{"compound": "Tb on CdTe(001)", "method": "DFT-r2SCAN", "interface energy [J/m²]": -1.71}
{"compound": "NiGe on BeTe(001)", "method": "DFT-r2SCAN", "interface energy [J/m²]": 1.20}
{"compound": "PdSb contact on Ge(110)", "method": "DFT-r2SCAN", "interface energy [J/m²]": 0.49}
{"compound": "TiRh₃ contact on GaN(0001)", "method": "DFT-r2SCAN", "interface energy [J/m²]": 0.89}
{"compound": "CuGa2 on GaAs(110)", "method": "DFT-r2SCAN", "interface energy [J/m²]": 0.73}
{"compound": "Co₂Si contact on Si(111), with Sb segregated at the interface", "method": "DFT-r2SCAN", "interface energy [J/m²]": 0.26}
{"compound": "TaB contact on α-Ga₂O₃(112̄0)", "method": "DFT-r2SCAN", "interface energy [J/m²]": 0.60}
{"compound": "ScIn₃ contact on ZnO(101̄0)", "method": "DFT-r2SCAN", "interface energy [J/m²]": -2.23}
{"compound": "Ti₃Ir contact on CdS(0001)", "method": "DFT-r2SCAN", "interface energy [J/m²]": -1.14}
{"compound": "Zr5Si3 on AlGaN2(0001)", "method": "DFT-r2SCAN", "interface energy [J/m²]": 0.08}
{"compound": "TiGe₂ contact on β-Ga₂O₃(001)", "method": "DFT-r2SCAN", "interface energy [J/m²]": -0.49}
{"compound": "Zr contact on In₂AsP(110)", "method": "DFT-r2SCAN", "interface energy [J/m²]": -2.33}
{"compound": "CoSi on AlP(110)", "method": "DFT-r2SCAN", "interface energy [J/m²]": 1.92}
{"compound": "NiAs contact on 4H-SiC(0001̄)", "method": "DFT-r2SCAN", "interface energy [J/m²]": 1.28}
{"compound": "Sc contact on CdTe(001)", "method": "DFT-r2SCAN", "interface energy [J/m²]": -1.20}
{"compound": "Mo₃Si contact on ZnO(0001̄)", "method": "DFT-r2SCAN", "interface energy [J/m²]": -0.47}